Calculated properties

aminated monoclinic HfO2(001), with 3.8 bridging NH2 and 3.8 bridging OH per nm², O atom (bonded to Ru; one of 3 alike) of intact adsorbed RuO4, coverage 0.95 per nm² | HSE06 ΔSCF on r2SCAN+rVV10 geometries (remark: not checked against measurements; the surface is metastable, as it has a lower form; less sure, as electrons probably drifted into a level that the hole pulls down) | core-level O 1s binding-energy shift (relative to O bonded to Ru in gaseous RuO4): -2.55 eV
clean bixbyite In2O3(111) surface, O atom (bonded to O and In of the surface) of adsorbed atomic O, adsorbate coverage of 0.56 per nm² | r2SCAN ΔSCF on r2SCAN+rVV10 geometries (remark: not checked against measurements; a bond of the surface opens) | core-level O 1s binding-energy shift (relative to O bonded to 2 H in gaseous H2O): -4.22 eV | initial-state part of the O 1s shift (relative to O bonded to 2 H in gaseous H2O): -0.09 eV | final-state (screening) part of the O 1s shift (relative to O bonded to 2 H in gaseous H2O): -4.13 eV
beta-gallium oxide (C2/m, No. 12), C_O–Li_Ga complex, charge +2, on the O site with 3 Ga at 1.84 to 1.94 Å, the O site with 4 Ga at 1.87 to 2.07 Å and the Ga site with 6 O at 1.94 to 2.08 Å, atom: O with 1 C at 1.30 Å, 1 Ga at 2.01 Å and 1 Li at 2.25 Å, part of the defect | r2SCAN ΔSCF (remark: such values missed their lab check) | core-level O 1s binding-energy shift (relative to the mean over O's sites in the perfect crystal): 2.34 eV | initial-state part of the O 1s shift (relative to the mean over O's sites in the perfect crystal): 2.02 eV | final-state (screening) part of the O 1s shift (relative to the mean over O's sites in the perfect crystal): 0.32 eV
amorphous Ga-Zn oxide (Ga:Zn = 1:5), O atom (neighbours Zn at 1.82 Å (which has 4 O), Zn at 1.88 Å (4 O), Zn at 1.92 Å (4 O); 3.14 Å from the defect) at an O vacancy holding one H (charge +1; as H on metal; the missing O was bonded to 4 Zn; nearest metals Zn at 1.8 Å, Zn at 1.9 Å, Zn at 2.6 Å, Zn at 2.7 Å and Zn at 3.1 Å) | LAK ΔSCF on r2SCAN geometries (remark: not checked against measurements; a learned potential made the glass; without the cell's charged background, about 0.2 eV higher per unit of positive charge) | core-level O 1s binding-energy shift (relative to its element's mean in the defect-free film): -0.63 eV
bare Cu(100) slab, O atom (in OH; bonded to H, and to 4 Cu of the surface; one of 2 alike) of reacted H2O2 (split into 2 × OH (on Cu)), adsorbate coverage of 0.99 per nm² | RPBE ΔSCF on r2SCAN+rVV10 geometries (remark: not checked against measurements; other products may be lower) | core-level O 1s binding-energy shift (relative to O bonded to H and O in gaseous H2O2, after adding the adsorbate-free surface's work function): -5.09 eV
(101) face of alpha-cristobalite SiO2 carrying 4.9 hydroxyls per square nanometre as single silanols, O atom (in C4H12NO3Si; bonded to O and Si) of the adsorbed product of the step O-SiMe2(NMe2)* + O3 → O-SiMe(NMe2)(OOOMe)* (earlier: SiMe2(NMe2)2 binds at O-H and loses NMe2 as HNMe2), adsorbate coverage of 0.61 per nm² | PBEsol ΔSCF on r2SCAN+rVV10 geometries (remark: not checked against measurements; the product may have lower forms; less sure, as electrons probably drifted into a level that the hole pulls down) | core-level O 1s binding-energy shift (relative to O bonded to O in gaseous O3): -4.01 eV
o-HfO2(100)/a-Al2O3 heterostructure, O atom (bonded to 3 Al at 1.79 to 1.96 Å; 4.6 Å into the amorphous Al2O3 from the interface) in a stack | HSE06 ΔSCF (remark: atoms' shifts narrowly missed their lab check; one small model of the interface) | core-level O 1s binding-energy shift (relative to the mean line inside the amorphous Al2O3): -0.15 eV
amorphous InGaZnO4 with an amorphous HfO2 overlayer, O atom (bonded to 1 Zn at 1.95 Å and 2 In at 2.01 to 2.06 Å; 5.6 Å from the defect's centre; 4.5 Å into the amorphous InGaZnO4 from the other interface) at an O vacancy (charge 0; 6.3 Å into the amorphous InGaZnO4 from the interface) in a stack | r2SCAN ΔSCF on HSE06 geometries (remark: atoms' shifts narrowly missed their lab check; one small model of the interface; includes a wider rearrangement of the stack) | core-level O 1s binding-energy shift (relative to the same atom without the defect): -0.09 eV
amorphous oxide with a metal composition of In:Ga:Zn = 1:1:2, O atom (neighbours Zn at 1.92 Å (which has 3 O), Ga at 1.93 Å (4 O), Zn at 2.11 Å (5 O), In at 2.17 Å (6 O); 2.55 Å from the defect) at an O vacancy holding one H (charge -1; as H on metal; the missing O was bonded to 1 In, 1 Ga and 2 Zn; nearest metals In at 1.7 Å, Zn at 2.1 Å, Zn at 2.2 Å, Ga at 2.6 Å and Ga at 3.5 Å) | LAK ΔSCF on r2SCAN geometries (remark: not checked against measurements; a learned potential made the glass; metals trap two of the electrons, and in HSE06 such forms are almost never as stable as charge +1; without the cell's charged background, about 0.2 eV higher per unit of positive charge) | core-level O 1s binding-energy shift (relative to its element's mean in the defect-free film): -0.24 eV
amorphous InGaZn4O7 with an amorphous Al2O3 overlayer, O atom (bonded to 3 Zn at 1.84 to 2.28 Å and 1 In at 2.20 Å; 2.6 Å from the defect's centre; 2.8 Å into the amorphous InGaZn4O7 from the interface) at an O vacancy (charge +2; 2.2 Å into the amorphous InGaZn4O7 from the interface) in a stack | PBEsol ΔSCF on HSE06 geometries (remark: atoms' shifts narrowly missed their lab check; one small model of the interface) | core-level O 1s binding-energy shift (relative to the mean line inside the amorphous InGaZn4O7 without the defect): 0.65 eV | initial-state part of the O 1s shift (relative to the mean line inside the amorphous InGaZn4O7 without the defect): 0.56 eV | final-state (screening) part of the O 1s shift (relative to the mean line inside the amorphous InGaZn4O7 without the defect): 0.09 eV
rocksalt magnesium oxide, F_O–F_O complex, charge 0, atom: O with 6 Mg at 2.04 to 2.17 Å, 3.4 Å from the defect | r2SCAN ΔSCF (remark: such values missed their lab check) | core-level O 1s binding-energy shift (relative to the perfect crystal): -0.63 eV | initial-state part of the O 1s shift (relative to the perfect crystal): -0.23 eV | final-state (screening) part of the O 1s shift (relative to the perfect crystal): -0.40 eV
bare Al(111) slab, O atom (bonded to C and Si; O-C 1.44 Å, O-Si 1.61 Å; one of 2 alike) of intact adsorbed Si(OEt)4, adsorbate coverage of 0.91 per nm² | PBEsol ΔSCF on r2SCAN+rVV10 geometries (remark: not checked against measurements; the hole is probably overscreened in this small cell) | core-level O 1s binding-energy shift (relative to O bonded to C and Si in gaseous Si(OEt)4, after adding the adsorbate-free surface's work function): 0.03 eV
metal-insulator-metal stack of amorphous HfO2 and amorphous SiO2 with TiN(001) electrodes (oxygen excess of 1.7 nm⁻²), O atom (bonded to 2 Si at 1.61 to 1.65 Å with an angle of 144°; 2.7 Å from the defect's centre; 4.7 Å into the amorphous SiO2 from the electrode's outer plane) at N on O's site (2.1 Å into the amorphous SiO2 from the electrode's outer plane) in a stack | LAK ΔSCF on r2SCAN geometries (remark: atoms' shifts narrowly missed their lab check; one small model of the interface; the stack has a lower, rebuilt form; the shift's zero is unsure by a few tenths of an eV; includes this model's interface dipole) | core-level O 1s binding-energy shift (relative to the mean line 3 to 5.5 Å from the metal in the amorphous HfO2 without the defect): 0.82 eV
4H-silicon carbide, Mg_Si–O_i complex, 4H polytype, charge -2, on the Si site with 4 C at 1.88 to 1.89 Å and the C site with 4 Si at 1.88 to 1.90 Å, atom: O with 1 C at 1.42 Å, 1 Si at 1.60 Å and 1 Mg at 1.89 Å, part of the defect | r2SCAN ΔSCF (remark: such values missed their lab check) | core-level O 1s binding-energy shift (relative to O on C's site at charge +2): -3.32 eV | initial-state part of the O 1s shift (relative to O on C's site at charge +2): -4.32 eV | final-state (screening) part of the O 1s shift (relative to O on C's site at charge +2): 1.00 eV
amorphous SiO2 with an amorphous Hf0.5Zr0.5O2 overlayer, O atom (bonded to 1 H at 0.96 Å, 1 Si at 1.68 Å and 1 Hf at 2.24 Å; bonded to the added H; 1.6 Å into the amorphous SiO2 from the interface) at interstitial H (charge +1; 2.0 Å into the amorphous SiO2 from the interface) in a stack | r2SCAN ΔSCF on HSE06 geometries (remark: atoms' shifts narrowly missed their lab check; one small model of the interface; not converged with the cell's size) | core-level O 1s binding-energy shift (relative to the same atom without the defect): 3.59 eV
SiO2 on Si0.75Ge0.25(110) strained to Si, O atom (bonded to 2 Si at 1.61 Å with an angle of 140°; 3.8 Å from the defect's centre; 3.5 Å into the amorphous SiO2 from the interface) at a Si dangling bond (backed by three Si, a centre of the Pb family) with added F (charge 0; 0.3 Å into the Si0.75Ge0.25 from the interface) in a stack | PBEsol ΔSCF on HSE06 geometries (remark: atoms' shifts narrowly missed their lab check; one small model of the interface) | core-level O 1s binding-energy shift (relative to the mean line inside the amorphous SiO2 without the defect): -0.22 eV | initial-state part of the O 1s shift (relative to the mean line inside the amorphous SiO2 without the defect): -0.25 eV | final-state (screening) part of the O 1s shift (relative to the mean line inside the amorphous SiO2 without the defect): 0.03 eV
amorphous SiO2 on an amorphous InGaZnO4 substrate (structural model 2), O atom (bonded to 1 H at 0.97 Å, 1 Si at 1.70 Å and 1 In at 2.23 Å; bonded to the added H; 0.6 Å into the amorphous SiO2 from the interface) at N on O's site with added H (charge +6; 0.2 Å into the amorphous InGaZnO4 from the interface) in a stack | HSE06 ΔSCF (remark: atoms' shifts narrowly missed their lab check; one small model of the interface; includes a wider rearrangement of the stack; an unsure alignment) | core-level O 1s binding-energy shift (relative to the same atom without the defect): 3.51 eV
indium gallium oxide (amorphous, 1 In per 5 Ga), O atom (neighbours Ga at 1.86 Å (which has 4 O), Ga at 1.91 Å (4 O), Ga at 1.94 Å (4 O); 2.72 Å from the defect) at an O vacancy with one H 3.0 Å away (charge -1; as H on metal; the missing O was bonded to 3 Ga; the metals nearest to the vacant site are Ga at 1.4 Å, Ga at 1.7 Å, Ga at 2.2 Å, Ga at 3.5 Å and Ga at 3.5 Å) | r2SCAN ΔSCF (remark: not checked against measurements; a learned potential made the glass; metals trap two of the electrons, and in HSE06 such forms are almost never as stable as charge +1; includes a lasting rearrangement of the glass; without the cell's charged background, about 0.2 eV higher per unit of positive charge) | core-level O 1s binding-energy shift (relative to its element's mean in the defect-free film): 0.96 eV
monoclinic HfO2(001) on amorphous SiO2, O atom (bonded to 4 Hf at 2.16 to 2.30 Å; 3.1 Å from the defect's centre; 5.2 Å into the monoclinic HfO2 from the interface) at interstitial H (charge +1; 5.6 Å into the monoclinic HfO2 from the interface) in a stack | r2SCAN ΔSCF on HSE06 geometries (remark: atoms' shifts narrowly missed their lab check; one small model of the interface) | core-level O 1s binding-energy shift (relative to the same atom without the defect): 0.31 eV
amorphous oxide with a metal composition of In:Ga:Zn = 2:1:1, O atom (of a hydroxyl; neighbours Zn at 2.00 Å (which has 4 O), In at 2.26 Å (5 O), In at 2.40 Å (5 O); H at 0.983 Å; 0.98 Å from the defect) at interstitial H (charge +1; as a hydroxyl; nearest metals Zn at 2.6 Å, In at 2.7 Å, In at 3.0 Å, In at 3.0 Å and In at 3.0 Å) | r2SCAN ΔSCF (remark: a learned potential made the glass; includes a lasting rearrangement of the glass; without the cell's charged background, about 0.2 eV higher per unit of positive charge) | core-level O 1s binding-energy shift (relative to its element's mean in the defect-free film): 1.29 eV
indium zinc oxide (amorphous, 1 In per 3 Zn), O atom (of a hydroxyl; neighbours Zn at 1.91 Å (which has 4 O), In at 2.16 Å (5 O), In at 2.17 Å (6 O); H at 1.073 Å; 1.07 Å from the defect) at interstitial H (charge +1; as a hydroxyl; nearest metals Zn at 2.4 Å, Zn at 2.5 Å, In at 2.6 Å, In at 2.7 Å and In at 2.7 Å) | r2SCAN ΔSCF (remark: a learned potential made the glass; without the cell's charged background, about 0.2 eV higher per unit of positive charge) | core-level O 1s binding-energy shift (relative to its element's mean in the defect-free film): 0.99 eV
h-boron nitride (P6_3/mmc, No. 194), O_N–Si_B complex, at the measured lattice, charge -2, atom: O with 2 B at 1.35 to 1.52 Å, part of the defect | r2SCAN ΔSCF (remark: such values missed their lab check) | core-level O 1s binding-energy shift (relative to O on N's site at charge +1): -7.05 eV | initial-state part of the O 1s shift (relative to O on N's site at charge +1): -6.73 eV | final-state (screening) part of the O 1s shift (relative to O on N's site at charge +1): -0.32 eV
amorphous InGaZnO4 with a surface OH density of 6.9 nm⁻², O atom (in a molecule with no bond to the surface; bonded to C; one of 6 alike) of intact adsorbed Mo(CO)6, adsorbate coverage of 0.86 per nm² | HSE06 ΔSCF on r2SCAN+rVV10 geometries (remark: not checked against measurements; one small patch, and a learned potential made the glass; the surface is metastable, as it has a lower form) | core-level O 1s binding-energy shift (relative to O bonded to C in gaseous hexacarbonylmolybdenum): -1.05 eV
Si(100)-(2×1):H with H–Si–Si–H dimers, O atom (in C6H14O3V; bonded to C and V; one of 2 alike) of the adsorbed product of the step Si-H* + VO(OiPr)3 → Si-VO(OiPr)2* + iPrOH, adsorbate coverage of 0.85 per nm² | HSE06 ΔSCF on r2SCAN+rVV10 geometries (remark: not checked against measurements; the product may have lower forms; less sure, as electrons probably drifted into a level that the hole pulls down) | core-level O 1s binding-energy shift (relative to O bonded to C and V in gaseous VO(OiPr)3): -0.71 eV